First-principles data

Crystal	Space group	Case	Method	ε_inf specified in the AMSET settings
Cu3WSbTe3	R3m	temperature: 900, bands: hse06, carriers: electrons, doping: 19	perturbation theory (r2SCAN)	10.6
ordered Mg2.5Zn0.5Sb2	Pm	-	perturbation theory (r2SCAN)	13.1
BaHfTe3	Pnma	temperature: 600, bands: hse06, carriers: electrons, doping: 19	perturbation theory (r2SCAN)	13.1
ordered CdTe0.8S0.2	R3m	-	perturbation theory (r2SCAN)	7.3
chalcopyrite BeSiN2	-	temperature: 300, bands: hse06, carriers: holes, doping: 19	perturbation theory (r2SCAN)	4.3
Pb2Ce2N2Se3	R-3m	temperature: 600, bands: hse06, carriers: electrons, doping: 19	perturbation theory (r2SCAN)	14.1
LiTiIrSi	F-43m	temperature: 900, bands: hse06, carriers: holes, doping: 19	perturbation theory (r2SCAN)	16.6
ZnSb2	P21/c	temperature: 900, bands: hse06, carriers: electrons, doping: 19	perturbation theory (r2SCAN)	14.0
La3Au3Bi3As	R3c	temperature: 900, bands: hse06, carriers: holes, doping: 19	perturbation theory (r2SCAN)	27.1
Ag2CdNiO4	P2/c	temperature: 600, bands: hse06, carriers: electrons, doping: 19	perturbation theory (r2SCAN+U)	10.7
BiThNSe2	P4/nmm	temperature: 600, bands: hse06, carriers: electrons, doping: 19	perturbation theory (r2SCAN)	16.7
RaTaNbSe4	Pbcm	temperature: 600, bands: hse06, carriers: holes, doping: 19	perturbation theory (r2SCAN)	12.2
KBiTeSe	R3m	temperature: 900, bands: hse06, carriers: holes, doping: 19	perturbation theory (r2SCAN)	9.3
SrCuScTe3	Cmcm	temperature: 600, bands: hse06, carriers: electrons, doping: 19	perturbation theory (r2SCAN)	9.9
ScSiTe3	R-3	temperature: 900, bands: hse06, carriers: electrons, doping: 19	perturbation theory (r2SCAN)	9.4
GeAsP	Pbam	temperature: 900, bands: hse06, carriers: holes, doping: 19	perturbation theory (r2SCAN)	11.5